Computed values

the 180° domain wall on (10-10) in wurtzite Zn0.833Be0.167O, the zigzag inversion boundary IDB*, one random arrangement of 216 sites
functional: r2SCAN+rVV10
mean bond distance around Zn atoms in the domain interior: 1.963 Å
mean bond distance around Be atoms in the domain interior: 1.689 Å
⟨d(Zn)⟩ at the DW: 1.960 Å
⟨d(Be)⟩ at the DW: 1.680 Å

the 180° domain wall on (10-10) in wurtzite ZnSe, the zigzag inversion boundary IDB*, at -3% biaxial strain across the polar axis
functional: r2SCAN+rVV10
mean bond distance around Zn atoms in the domain interior: 2.412 Å
⟨d(Zn)⟩ at the DW: 2.405 Å
avg. Zn bond length, DW migration TS: 2.386 Å